With MVS, we obtain for AlNi3 [#139] a calculated E_gap of 0.00 eV. Experimentally, AlNi3 (Cu3Au type, Pm-3m) has a band gap of 0 eV (a metal, no gap).
With r2SCAN-L, we obtain for In2AuAg [#123] (pressurized to 10 GPa) a calculated E_gap of 0.00 eV.